Calculated properties

θ-Al2O3 (No. 12), N replacing O next to an Al vacancy (N(O)–V(Al)), charge -2, spin 1, on the Al site with 4 O at a mean 1.77 Å and the O site with 3 Al at a mean 1.83 Å, about Cs symmetry, nucleus: N with 2 Al at 1.93 Å, part of the defect and with the most spin
functional: HSE06
l = 1 component of the spin population in the atom's PAW sphere: 1.139 electrons